Computed values

When tetragonal MoO10V2W [P-4] is calculated with HSE06 hybrid DFT (remark: doubtful), the largest spin moment on one atom is 0.988 μB.
When the (100) surface of SrCl4 [P-1] (20.3 Å film) is calculated with r2SCAN meta-GGA, the mean distance to the nearest neighbour is 2.508 Å, the distance between the film's outermost nuclei is 19.34 Å and the shortest distance between two atoms is 2.077 Å.
When a neutral magnesium antisite on the indium site (next to 3 Ca and 6 Mg) in trigonal CaInMg [P31m] (supercell size: 27 atoms) is calculated with DFT (PBEsol), the density of states within about 0.4 eV of the Fermi level is 0.567 states/eV per atom.
When neutral hydrogen at an interstitial site in orthorhombic AlGa5Sb6 [Pmm2] (24-atom simulation cell, with respect to the elemental phases) is calculated with MACE-MPA-0 (machine-learned potential), the defect formation energy is 1.14 eV.
When a neutral missing manganese atom in tetragonal GaMnPd2 [P4/mmm] (supercell size: 32 atoms) is calculated with PBEsol+DMFT, the largest lasting moment of a d shell in the paramagnet is 3.939 μB and the largest instantaneous moment of a d shell is 4.026 μB.
We ran DFT (PBEsol) on a nickel-for-boron substitution in cubic boron nitride [F-43m] (1 out of 27) and found that its computed widest gap near the Fermi level is 2.277 eV and its computed gap between filled and empty levels is 0.175 eV. Measurements on undoped BN (cubic, F-43m) find a band gap of 6.0 eV.
We ran DFT (PBEsol) on a neutral iron antisite on the cobalt site in tetragonal CoFeGa [I4mm] (supercell size: 27 atoms) and found that its mean outward shift of the defect site's first shell of neighbours is 0.002 Å and its largest shift of a host atom is 0.052 Å.
When monoclinic F6SrZn2 [C2/m] is calculated with HSE06 hybrid DFT, the lattice constant a is 10.30 Å, the lattice constant b is 4.016 Å, the lattice constant c is 7.419 Å, the density is 4.118 g/cm³, the mean distance to the nearest neighbour is 2.052 Å and the β of the conventional cell is 119.2 °.
When a two-dimensional structure of trigonal antimony(III) telluride [P-3m1] (2-layer stack) is calculated with HSE06+D3, the electron affinity is 4.16 eV.
We ran PET-MAD-S 1.6 (machine-learned potential) on Ca2LaIr [Pnma] and found that its energy of formation is -0.44 eV/atom.
When the orthorhombic CaCu2Ga4Y(1 1 0) surface [Amm2] (film 8.9 angstroms in thickness) is calculated with HSE06 hybrid DFT (remark: doubtful: it includes the strain energy of another functional's geometry), the surface energy is 1.26 J/m2.
We ran DFT (PBEsol) on Co substituting for Ru in RuPdGa2 [Fm-3m] (1 in 8) and found that its density of states within about 0.4 eV of the Fermi level is 0.481 states/eV per atom, its spin polarisation near the Fermi level is -0.32 % and its largest spin moment on one atom is 0.433 μB.
We ran MVS on monoclinic Al8Mo2Nb [C2/m] and found that its density of states within about 0.4 eV of the Fermi level is 0.349 states/eV per atom.
We ran r2SCAN+D3(BJ) on the trigonal BaCaGa2Pt2(11-20) surface [P-3m1] (film 8.8 angstroms in thickness) and found that its density of states within about 0.2 eV of the Fermi level is 0.489 states/eV per atom.
We ran DFT-LDA on a neutral Bi vacancy (next to 6 Te) in Bi2Sb4S2Te7 [P3m1] (45-atom cell, from the pure elements) (remark: doubtful: it includes the strain energy of another functional's geometry) and found that its defect formation energy is 2.79 eV.
We ran PBEsol+SOC on the hexagonal AsFe3(10-10) surface [P63/mmc] (film 8.7 angstroms in thickness) and found that its net moment is 1.67 μB/atom.
We ran HSE06 hybrid DFT on a neutral missing arsenic atom (next to 2 Al, 1 Ga and 1 In) in orthorhombic Al3As8Ga2In3 [P222] (supercell size: 32 atoms) (remark: doubtful) and found that its net spin moment of the cell is 0.000 μB and its largest spin moment on one atom is 0.000 μB.
We ran r2SCAN+rVV10 on a lithium-for-magnesium substitution in tetragonal Ge2MgRu2 [I4/mmm] (1 out of 5) and found that its density of states within about 0.4 eV of the Fermi level is 0.446 states/eV per atom.
When a two-dimensional structure of monoclinic I6SnSr2 [C2/m] (1-layer slab) is calculated with rVV10, the ionization energy is 6.30 eV.
We ran HISS+SOC on the (11-20) surface of NiAuSnSb [P3m1] (10.3 Å film) and found that its density of states within about 0.2 eV of the Fermi level is 0.346 states/eV per atom.
We ran PET-OMat-S (machine-learned potential) on Ga substituting for Ge (site 1 of 8) in Y4FeGe8 [Pmm2] (1 in 16) and found that its substitution energy is 0.13 eV.
We ran DFT (PBEsol) on the rhombohedral CoCu(11-20) surface [R-3m] (film 3.7 angstroms in thickness) and found that its density of states within about 0.2 eV of the Fermi level is 0.767 states/eV per atom and its largest spin moment on one atom is 1.889 μB.
We ran N12 on a strontium-for-tantalum substitution in rhombohedral Ba2LaO6Ta [R-3] (1 out of 4) and found that its net spin moment of the cell is 3 μB and its largest spin moment on one atom is 0.343 μB.
We ran optPBE-vdW on the rhombohedral C4Ta3Ti(11-20) surface [R-3m] (film 6.2 angstroms in thickness) and found that its work function is 4.41 eV.
When cubic Co2W [Fd-3m] is calculated with DFT (PBEsol), the density of states within about 0.4 eV of the Fermi level is 1.545 states/eV per atom, the spin polarisation near the Fermi level is -6.82 % and the largest spin moment on one atom is 0.205 μB.
When tetragonal F4OPu4S3 [I-42m] is calculated with BEEF-vdW, the net moment is 1.67 μB/atom.
When a beryllium-for-copper substitution in 3R-CuLaO2 (doped with 6.25% beryllium) is calculated with r2SCAN meta-GGA, the lattice constant a is 3.868 Å, the lattice constant c is 16.70 Å, the mean distance from the doped site to its 2 nearest neighbours is 1.455 Å and the change in volume per atom is -0.376 %.
When the tetragonal lithium oxide(0 0 1) surface [P42/mnm] (film 4.6 angstroms in thickness) is calculated with HSE06 hybrid DFT, the surface energy is 1.28 J/m2.
When the rhombohedral AuNiPd2(11-20) surface [R-3m] (film 4.1 angstroms in thickness) is calculated with DFT (PBEsol), the work function is 4.93 eV.
When orthorhombic In2PtSc [Cmcm] is calculated with r2SCAN meta-GGA, the lattice constant a is 4.269 Å, the lattice constant b is 10.14 Å, the lattice constant c is 7.624 Å, the density is 9.449 g/cm³, the mean distance to the nearest neighbour is 2.771 Å and the shortest distance between two atoms is 2.723 Å.
When a neutral Sb vacancy in Y4SbBi3 [P2/c] (32-atom cell) is calculated with HSE06 hybrid DFT (remark: doubtful: the average over energy may be far from the value at the Fermi level itself, and can even change the other way), the density of states within about 0.4 eV of the Fermi level is 0.166 states/eV per atom.
When a (110)-oriented film of As4W5 (with a thickness of about 14 Å) is calculated with HSE06 hybrid DFT, the work function is 4.13 eV.